At the PBEsol level, yttrium-site scandium in perovskite YGaO3 (1-in-8 replacement) shows an energy of substitution of 0.7 eV.
According to PBEsol, V substituting for Nb in NbPd2Al3 (P4/mmm) (1 in 4) has an energy of substitution of 0.4 eV.
According to r2SCAN, tin-site lead in Ag2HgSnSTe3 (Cm, #8) (1-in-4 replacement) has an energy of substitution of 0.5 eV.
At the r2SCAN level, V substituting for Hf in Hf2Zr3TiN6 (C2/m) (1 in 6) shows an energy of substitution of 1.3 eV.
At the r2SCAN level, aluminum-site silicon in Y3AlN (Pm-3m, #221) (1-in-8 replacement) shows an energy of substitution of 0.0 eV.
According to SOGGA, cobalt-site iron in PdCoGe (P-62m, #189) (1-in-9 replacement) (remark: not the ground state; doubtful: it includes the strain energy of another functional's geometry) has an energy of substitution of 0.2 eV.
At the PBEsol level, O substituting for C in YCoC (P42/mmc) (1 in 8) shows an energy of substitution of -4.3 eV.
According to r2SCAN, As substituting for Si (site 2 of 4) in Sn2GeSi2 (P1) (1 in 12) has an energy of substitution of 0.4 eV.
According to PBEsol, rhodium-site ruthenium in ScRh2NiB (P4/mmm, #123) (1-in-12 replacement) has an energy of substitution of 0.8 eV.
At the vdW-DF2 level, Ca substituting for Ba in Ba2SrS3 (P-3m1) (1 in 18) (remark: doubtful: it includes the strain energy of another functional's geometry) shows an energy of substitution of 0.3 eV.
At the HSE06 level, indium-site tin in Mg5ZnIn2 (C2/m, #12) (1-in-8 replacement) (remark: doubtful: it includes the strain energy of another functional's geometry) shows an energy of substitution of 0.0 eV.
At the HSE06 level, Ga substituting for In (4-fold site) in ScIn2S4 (Imma) (1 in 8) (remark: doubtful: it includes the strain energy of another functional's geometry) shows an energy of substitution of -0.2 eV.
According to BEEF-vdW, silicon-site antimony in Cu2FeSiSe4 (Fmm2, #42) (1-in-4 replacement) (remark: doubtful: it includes the strain energy of another functional's geometry) has an energy of substitution of 1.1 eV.
According to optB88-vdW, bismuth-site lead in Fr2AgBiI6 (Fm-3m, #225) (1-in-4 replacement) (remark: doubtful: it includes the strain energy of another functional's geometry) has an energy of substitution of -0.1 eV.
At the PBEsol level, Ge substituting for B (site 2 of 2) in SrB4O7 (Pmn21) (1 in 16) (remark: doubtful: the cell isn't fully relaxed) shows an energy of substitution of 5.7 eV.
According to PBEsol, copper-site iron (site 3 of 3) in TiCu3Zn4 (P4/mmm, #123) (1-in-12 replacement) has an energy of substitution of 1.0 eV.
According to PET-OMat-S (machine-learned potential), Si substituting for P in ScAgP2O7 (C2) (1 in 6) has an energy of substitution of -0.2 eV.
At the r2SCAN-L level, oxygen-site fluorine (site 3 of 6) in Sc2ZnVO6 (P1, #1) (1-in-18 replacement) (remark: doubtful: it includes the strain energy of another functional's geometry) shows an energy of substitution of -0.4 eV.
According to r2SCAN, tantalum-site tungsten in TaIrSi (Pnma, #62) (1-in-8 replacement) has an energy of substitution of 1.5 eV.
According to r2SCAN+rVV10, barium-site strontium in Ba2PbB6O12 (R-3, #148) (1-in-4 replacement) has an energy of substitution of 0.1 eV.
At the r2SCAN+D3(BJ)-ATM level, copper-site ruthenium in stannite-type Cu2HgSnTe4 (1-in-8 replacement) (remark: doubtful) shows an energy of substitution of 1.7 eV.
At the r2SCAN level, indium-site cadmium (7-fold site) in Pt3In4 (R-3m, #166) (1-in-16 replacement) shows an energy of substitution of 0.4 eV.
According to r2SCAN+SOC, platinum-site molybdenum in MnP-type PtSi (1-in-16 replacement) (remark: doubtful: it includes the strain energy of another functional's geometry) has an energy of substitution of 0.6 eV.
According to PBEsol, Ti substituting for Cr (site 2 of 2) in Cr2AlC (R3m) (1 in 14) has an energy of substitution of -1.0 eV.